Sc0.5Y0.5Ni4As2 (No. 136), randomly mixed alloy
functional: DFT (r2SCAN)
mean nearest neighbour distances (Y–Ni): 3.15 Å
mean nearest neighbour distances (Y–As): 2.90 Å
mean nearest neighbour distances (Sc–Ni): 3.14 Å
mean nearest neighbour distances (Sc–As): 2.84 Å

Sr0.75Ba2.25GeO (No. 62), randomly mixed alloy
functional: r²SCAN+rVV10
mean nearest neighbour distances (Ba–O): 2.72 Å
mean nearest neighbour distances (Sr–O): 2.58 Å

Cu2ZnSiSe3.583S0.417 (No. 31), randomly mixed alloy
functional: DFT (r2SCAN)
mean nearest neighbour distances (Cu–Se): 2.41 Å
mean nearest neighbour distances (Cu–S): 2.28 Å
mean nearest neighbour distances (Zn–Se): 2.47 Å
mean nearest neighbour distances (Zn–S): 2.39 Å
mean nearest neighbour distances (Si–Se): 2.30 Å
mean nearest neighbour distances (Si–S): 2.17 Å

Ag2.25Cu0.75AsS4 (No. 31), randomly mixed alloy
functional: DFT (r2SCAN)
mean nearest neighbour distances (Cu–S): 2.32 Å
mean nearest neighbour distances (Ag–S): 2.55 Å

NiZn0.238Sc0.762Sb (F-43m), random alloy
functional: DFT (r2SCAN)
mean nearest neighbour distances (Ni–Zn): 2.58 Å
mean nearest neighbour distances (Ni–Sc): 2.63 Å

Sn0.75Ge0.25S (No. 62), randomly mixed alloy
functional: r²SCAN+rVV10
mean nearest neighbour distances (Ge–S): 2.44 Å
mean nearest neighbour distances (Sn–S): 2.64 Å

Ru0.033B0.967As (No. 216), randomly mixed alloy
functional: DFT (r2SCAN)
mean nearest neighbour distances (B–As): 2.08 Å
mean nearest neighbour distances (Ru–As): 2.30 Å

Al0.508Cu0.492 (No. 225), randomly mixed alloy
functional: DFT (r2SCAN)
mean nearest neighbour distances (Cu–Cu): 2.66 Å
mean nearest neighbour distances (Cu–Al): 2.63 Å
mean nearest neighbour distances (Al–Al): 2.73 Å

Cu2CdSnTe3.6Se0.4 (No. 121), randomly mixed alloy
functional: r²SCAN+rVV10
mean nearest neighbour distances (Cu–Te): 2.57 Å
mean nearest neighbour distances (Cu–Se): 2.43 Å
mean nearest neighbour distances (Cd–Te): 2.82 Å
mean nearest neighbour distances (Cd–Se): 2.68 Å
mean nearest neighbour distances (Sn–Te): 2.79 Å
mean nearest neighbour distances (Sn–Se): 2.62 Å

Sr0.5Ca0.5V4O9 (No. 85), randomly mixed alloy
functional: r²SCAN+U
mean nearest neighbour distances (Ca–O): 2.45 Å
mean nearest neighbour distances (Sr–O): 2.56 Å

V0.278Ta0.722Si2 (No. 180), randomly mixed alloy
functional: DFT (r2SCAN)
mean nearest neighbour distances (Ta–Si): 2.68 Å
mean nearest neighbour distances (V–Si): 2.63 Å

ZrSi0.75Ge0.25 (No. 62), randomly mixed alloy
functional: DFT (r2SCAN)
mean nearest neighbour distances (Zr–Ge): 2.82 Å
mean nearest neighbour distances (Zr–Si): 2.80 Å
mean nearest neighbour distances (Ge–Ge): 2.59 Å
mean nearest neighbour distances (Ge–Si): 2.54 Å
mean nearest neighbour distances (Si–Si): 2.48 Å